orthorhombic ZrRuO4 (Cmmm), point defect Bi_{Ru}, substitution level 1/4; LDA (remark: doubtful: the moment doesn't fit the electron count, so bands are partly filled on this k-mesh); total magnetization of the cell 1.228 Bohr magnetons; maximum spin magnetic moment on a single atom 1.094 Bohr magnetons
monoclinic Ag2CuSn (P21/m), (010)-oriented surface, thickness t = 4.5 Å; GGA-PBEsol; density of states within about 0.2 eV of the Fermi energy 0.433 states/eV per atom
monoclinic ordered BiSbS0.5Te2.5 (Cm); HSE06@PBE; calculated largest gap near E_F 0.540 eV; calculated HOMO-LUMO gap 0.540 eV
scheelite-type PbWO4, (001)-oriented surface, thickness t = 8.7 Å; GGA-PBE; E_vac − E_CBM 3.9 eV